Calculated properties

Ca2Al3Ge (R-3m)
functional: DFT-r2SCAN
width of the hyperbolic range of photon energy: 0.00 eV
chroma C*: 4
lightness L*: 81
redness a*: 1
yellowness b*: 4
least plasma energy over polarisations: 4.70 eV

ZrV2O6 (Cm)
functional: HSEsol
calculated least direct gap: 2.29 eV
calculated band gap with spin-orbit coupling: 2.21 eV
density: 4.86 g/cm³
energy above competing phases: 61 meV/atom

BaCaAg (P2_1/c)
functional: DFT-PBEsol
bulk modulus: 22 GPa

CaPd2Ge2 (I4/mmm), gap: HSE06
functional: r2SCAN, with independent particles
thickness for an optical density of 3 at 193 nm: 66 nm
film's refractive index n at 193 nm: 1.44
film's extinction coefficient k at 193 nm: 1.65

LaTiNbO6 (P312)
functional: r2SCAN, harmonic
lowest optical phonon at Γ (negative if imaginary) by r2SCAN: -81 cm⁻¹
highest phonon at Γ without the LO shift by r2SCAN: 738 cm⁻¹
lowest phonon among the waves that double the cell (negative if imaginary) by r2SCAN: -73 cm⁻¹
most imaginary phonon (negative, or 0 if there is none) by r2SCAN: -81 cm⁻¹
top of the phonon spectrum by r2SCAN: 752 cm⁻¹

Sc6Ni2Cd (Immm), (100) surface, ISPIN = 1
functional: DFT-r2SCAN
surface energy: 1.29 J/m²

ZnCN2 (I-42d)
functional: DD-RSH-CAM with spin-orbit coupling
calculated excess of the least direct gap over the band gap by DD-RSH-CAM: 0.44 eV

chalcopyrite ZnSiAs2
functional: strained cells' stresses (r2SCAN)
longitudinal modulus, as AMSET was given it: 142 GPa

MgHg2ZnTe4 (I-4), (001) surface
functional: r2SCAN+rVV10
surface energy: 0.36 J/m²

LaIn3 (Pm-3m), (111) surface
functional: DFT-r2SCAN
work function: 3.62 eV

Mg2VBr6 (C2/m)
functional: r2SCAN+U+rVV10
remark: without scattering by spins
lattice thermal conductivity along a at 300 K by the Boltzmann equation in r2SCAN+U: 3.17 W/(m K)
lattice thermal conductivity along b at 300 K by the Boltzmann equation in r2SCAN+U: 6.97 W/(m K)
lattice thermal conductivity along c at 300 K by the Boltzmann equation in r2SCAN+U: 2.57 W/(m K)
mean lattice thermal conductivity with one isotope of each element at 300 K by the Boltzmann equation in r2SCAN+U: 4.68 W/(m K)
lattice thermal conductivity in r2SCAN+U with dispersion forces at 300 K in the best direction: 7.0 W/(m K)

Hf3BN2 (Immm)
functional: the Boltzmann equation for a metal (on r2SCAN's electron-phonon coupling, with PBEsol's spin-orbit correction)
mean free path of electrons at 300 K in r2SCAN, with any correction for spin-orbit coupling: 9.1 nm
phonon-limited resistivity at 300 K in r2SCAN, with any correction for spin-orbit coupling: 16.59 μΩ cm
resistivity at 300 K of a square wire 8 nm wide in r2SCAN, with any correction for spin-orbit coupling: 22.1 μΩ cm
Drude lifetime of the electrons at 300 K in r2SCAN, with any correction for spin-orbit coupling: 10.7 fs
ratio of the highest to the lowest resistivity by direction: 1.43
phonon-limited resistivity at 300 K along the best direction: 13.89 μΩ cm

Sc2RuAl3 (P6_3/mmc)
functional: DFT-r2SCAN
volume: 17.2 Å³ per atom

SrLa3Te4 (Cmmm)
functional: Eliashberg theory (on r2SCAN's linear response, with PBEsol's spin-orbit correction)
Sommerfeld coefficient γ in r2SCAN, with any correction for spin-orbit coupling: 14.69 mJ/(mol K²)
superconducting temperature by anisotropic Eliashberg theory in r2SCAN, with any correction for spin-orbit coupling: 0.1 K
electron-phonon coupling λ: 0.38
superconducting temperature by isotropic Eliashberg theory: 0.1 K
London penetration depth without defects in r2SCAN, with any correction for spin-orbit coupling: 62 nm
coherence length without defects in r2SCAN, with any correction for spin-orbit coupling: 4981 nm

Ta5N6 (P63/mcm), (0001) surface
functional: DFT-r2SCAN
work function: 3.80 eV

Tb3Ga8 (C2/m), (114) surface
functional: DFT-r2SCAN
surface energy: 0.91 J/m²

double perovskite Sr2ScSbO6 (P2_1/c), (001) surface
functional: DFT-r2SCAN
surface energy: 1.32 J/m²

ThAl4Si2 (Cmmm), (010) surface
functional: DFT-r2SCAN
surface energy: 1.01 J/m²

Rb2VF5 (P4/mmm)
functional: HSE06 with independent particles
Abbe number on HSE06's bands: 77.2
electronic permittivity by independent particles on HSE06's bands: 2.02
absorption coefficient at 193 nm on HSE06's bands: 0.62 per μm

Ti3Si (P42/n)
functional: r2SCAN, for the best-conducting or the mean polarisation
remark: above a zero of ε1 at 1.91 eV that is too damped to count
energy of the lowest plasmon for the best-conducting or the mean polarisation: 17.69 eV

TbPdSb2 (P4/nmm)
functional: r2SCAN, with independent particles
film's extinction coefficient k at 193 nm: 1.99
film's refractive index n at 193 nm: 1.57
thickness for an optical density of 3 at 193 nm: 54 nm

AgBi3O6 (P2/m)
functional: DFT-r2SCAN
formation energy: -0.97 eV per atom

Li2Er2B2SeO10 (P21/c), (010) surface
functional: DFT-r2SCAN
surface energy: 0.99 J/m²

Ba2La2O5 (Cmce), (001) surface
functional: DFT-r2SCAN
surface energy: 0.79 J/m²